{"formula": "amorphous In-Ga oxide (In:Ga = 1:5)", "case": "O atom (bonded to 1 In and 2 Ga; 3.32 Å from the defect) at interstitial H (charge +1; as a hydroxyl; nearest metals Ga at 2.5 Å, Ga at 2.6 Å, In at 2.7 Å, Ga at 3.2 Å and Ga at 3.4 Å)", "xc": "r2SCAN meta-GGA", "remark": "not checked against measurements; a learned potential made the glass; includes a lasting rearrangement of the glass; without the cell's charged background, about 0.2 eV higher per unit of positive charge; with the core hole its sign may differ", "O 1s binding energy shift without final-state effects, relative to the O average in the defect-free film [eV]": -0.15, "initial-state ΔBE(O 1s) vs. the same atom without the defect [eV]": -0.10}
{"formula": "ordered Hf0.5Zr0.5O2", "sg": "Pc", "case": "pair made of Y substituting for Zr and La substituting for Zr, polar orthorhombic phase, Hf and Zr in alternate (001) planes, charge -1, spin 1/2, about C1 symmetry, nucleus: Y with 8 O at 2.14 to 2.92 Å, part of the defect, 2.23 Å from the atom with the most spin", "xc": "HSE06 hybrid DFT", "remark": "this charge is never the stable one", "Voronoi spin population of the atom [electrons]": -0.007, "integrated s spin density inside the atomic PAW sphere [electrons]": -0.002, "spin-up minus spin-down p occupation in the atom's PAW sphere [electrons]": -0.003, "Nd↑ − Nd↓ in the atom's PAW sphere [electrons]": -0.008, "f-orbital spin population in the atom's PAW sphere [electrons]": 0.001}
{"formula": "amorphous In-Ga-Zn-O (In:Ga:Zn = 3:1:1)", "case": "O atom (bonded to 4 In at 2.08 to 2.28 Å), pristine, quenched model 8", "xc": "r2SCAN meta-GGA", "remark": "such values missed their lab check; a learned potential made the glass", "¹⁷O quadrupole coupling constant (C_Q) [MHz]": -1.17, "η (EFG)": 0.66}
{"formula": "layered hexagonal (held flat) GaN with Sr on 25% of the cation sites and Ti on 25% of the cation sites", "case": "stress-free, one quasi-random Ga24Sr12Ti12N48 cell", "xc": "r2SCAN+rVV10", "mean Bader net atomic charge on gallium [e]": 1.60, "mean Bader net atomic charge on strontium [e]": 1.44, "mean Bader net atomic charge on titanium [e]": 2.01, "mean Bader net atomic charge on nitrogen [e]": -1.66}
{"formula": "the reaction SiH3CH3* → SiH2CH3* + H* on Si-terminated TaSi2(10-12) precovered with 17.7 Ta per nm²", "case": "1.53 nm² cell", "xc": "rev-vdW-DF2", "remark": "this method missed its lab check on clean surfaces' barriers; the layer has a lower arrangement that the search missed; further bonds break past the saddle", "transition-state energy referenced to the vapour-phase reactant [eV]": -2.57, "transition-state destabilization relative to the clean surface, both energies referenced to the gas (positive = less stable) [eV]": -1.81}
{"formula": "oxygen vacancy with added fluorine near the interface between Si4O5N2 and (001) silicon", "case": "depth in a-Si4O5N2 = 1.5 Å, relative to interface 1", "xc": "HSE06 hybrid DFT", "remark": "one site in one model; the passivant doesn't stay bonded at the defect; not checked against measurements", "F binding energy with respect to the isolated atom, Fermi energy at the conduction-band edge of Si (positive if binding is favourable) [eV]": 4.39}
{"formula": "interstitial Ni atom in amorphous hydrogenated silicon carbonitride, a-SiCN:H, containing 21 at.% H", "case": "charge state q = 0, lowest-energy site per supercell, averaged over supercells", "xc": "r2SCAN meta-GGA", "remark": "this method missed its lab check; the glass is a bond-switching model; the guest binds to a flaw of the glass in some cells", "dNN of Ni [Å]": 1.86}
{"formula": "ordered Ga0.125Al0.875N", "sg": "Cm", "case": "Bi substituting for Al, chemically ordered alloy, 4b site, 4 N neighbors, mean bond length 1.89 Å", "xc": "r2SCAN meta-GGA", "number of unpaired electrons in the +2 charge state": 0.0, "number of unpaired electrons in the +1 charge state": 1, "number of unpaired electrons in the 0 charge state": 0.0, "number of unpaired electrons in the -1 charge state": 1, "number of unpaired electrons in the -2 charge state": 0.0, "m_loc(Bi), q = +1, PAW-sphere projection [μ_B]": 0.05}
{"formula": "Mg/Mo co-doped tetragonal HfO2 (P42/nmc) with 6.25% Mg and 6.25% Mo on the cation sites", "case": "cell and ions relaxed to zero stress, single Hf28Mg2Mo2O64 SQS cell", "xc": "r2SCAN+rVV10", "remark": "not checked against measurements; the tetragonal cell is distorted, and is tetragonal only on average", "B_VRH [GPa]": 212, "shear modulus (Voigt–Reuss–Hill average) [GPa]": 67}
{"formula": "amorphous In-Ga-Zn-O (In:Ga:Zn = 2:1:3)", "case": "Zn atom (bonded to 4 O; 3.71 Å from the defect) at interstitial H (charge -1; as H on metal; nearest metals Zn at 1.5 Å, Zn at 1.8 Å, Zn at 1.9 Å, Zn at 2.9 Å and Zn at 3.4 Å)", "xc": "LAK on r2SCAN geometries", "remark": "such values missed their lab check; a learned potential made the glass; usually not the lowest form at this charge; includes a lasting rearrangement of the glass", "C_Q(⁶⁷Zn) [MHz]": 10.2}
{"formula": "the aqueous cleavage of the In-N bond of In(NH2)2(NH3)-NHIn(NH2)2(NH3) (a cluster model of InN) by OH⁻", "case": "3 further explicit waters, etchant at 1 mol/L, hydrolysis", "xc": "ωB97M-V/SMD//B3LYP-D4", "remark": "this method missed its lab check; the metal has fewer neighbors than in many solids, so may react far more easily than its film; the metal may hold too few waters; ωB97M-V's barriers on metals are below measured ones; forms with a further bridge, which can be much lower, were left out", "gas-phase ΔEel part of the activation Gibbs energy at 25 °C [kJ mol⁻¹]": 22.2, "ΔΔG‡_solv (continuum model, 25 °C) [kJ mol⁻¹]": 16.6, "ZPE correction to the activation free energy at 25 °C [kJ mol⁻¹]": 1.4, "thermal enthalpy contribution to the Gibbs free energy of activation at 25 °C [kJ mol⁻¹]": -3.7, "−TΔS‡ at 25 °C [kJ mol⁻¹]": 7.8}
{"formula": "bixbyite indium(III) oxide", "case": "Mo substituting for In, charge +1, spin 1, on the In site with 6 O at a mean 2.19 Å, about C2 symmetry, nucleus: In with 6 O at 2.11 to 2.24 Å, 3.85 Å from the atom with the most spin, mean of 2 alike", "xc": "HSE06 hybrid DFT", "remark": "rough, as it's sensitive to the k-mesh; the isotropic part lacks core polarization", "¹¹⁵In isotropic hyperfine constant [MHz]": 10.5, "axial component of the ¹¹⁵In hyperfine tensor, (A∥ − a_iso)/2 [MHz]": 0.39}